Calculated properties

[HSE06] monoclinic Cd3BeS2Te2 (Pm), +1.5% biaxial strain in the (001) plane, other dimensions held: average distance from each atom to its closest neighbor = 2.435 angstrom, distance from tellurium to the closest atom in its first coordination shell = 2.464 angstrom, distance from Te to its farthest first-shell neighbor = 2.914 angstrom